{"compound": "bare NiSi(010), in the setting Pnma, whose b is the shortest axis", "system": "Ta atom (bonded to 4 N) of intact adsorbed Ta(NtBu)(NEt2)3, coverage 0.44 per nm²", "method": "r2SCAN+rVV10", "remark": "the thin slab distorts; the surface is metastable, as it has a lower form", "shortest Ta-N bond distance [Å]": 1.77, "length of the longest tantalum–nitrogen bond [Å]": 2.21, "height z (z = 0 at the top heavy atom of the adsorbate-free surface) [Å]": 3.1}
{"compound": "bare θ-TaN(0001), ending in Ta", "system": "surface Ta atom (bonded to 3 N, and to O of the adsorbate; level with the adsorbate-free surface's top heavy atom; one of 3 alike) beside reacted iPrOH (split into C3H7O (on Ta) and H (on Ta)), coverage 1.12 per nm²", "method": "r2SCAN+rVV10", "remark": "the surface is metastable, as it has a lower form; other products may be lower", "shortest Ta-N bond distance [Å]": 2.22, "length of the longest tantalum–nitrogen bond [Å]": 2.25, "Ta–O bond length to the adsorbate [Å]": 2.17}
{"compound": "p(2×2) asymmetric-dimer reconstruction of clean Ge(100)", "system": "Ta atom (in C8H24N4Ta; bonded to 4 N, and to Ge of the surface) of the adsorbed product of the step Ta(NMe2)5 → Ta(NMe2)4* + NMe2*, areal coverage of 0.78 per square nanometer", "method": "r2SCAN+rVV10", "remark": "the product may have lower forms", "shortest Ta-N bond distance [Å]": 1.96, "length of the longest tantalum–nitrogen bond [Å]": 2.14, "tantalum–germanium bond distance to the surface [Å]": 2.78, "height z (z = 0 at the top heavy atom of the adsorbate-free surface) [Å]": 2.2}
{"compound": "dehydrated amorphous SiO2 with strained, exposed Si sites and 1.4 free OH/nm²", "system": "Ta atom (bonded to 5 N, and to O of the surface) of intact adsorbed Ta(NMe2)5, areal coverage of 0.69 per square nanometer", "method": "r2SCAN+rVV10", "remark": "one small patch, and a learned potential made the glass; the surface is metastable, as it has a lower form; at best metastable, as a reacted form is lower", "shortest Ta-N bond distance [Å]": 1.99, "length of the longest tantalum–nitrogen bond [Å]": 2.28, "tantalum–oxygen bond distance to the surface [Å]": 2.18, "height z (z = 0 at the top heavy atom of the adsorbate-free surface) [Å]": 1.6}